crystal  symmetry  functional  remark  calculated gap between filled and empty bands at the mesh's k-points, which can be wider than the band gap (0 if under 0.1 eV) [eV]
Sr3InCrO6  R-3c  PBE+U  -  2.51
intermetallic Ho3Sm5Fe2Au2  F-43m  GGA-PBE  4f levels left out  0.00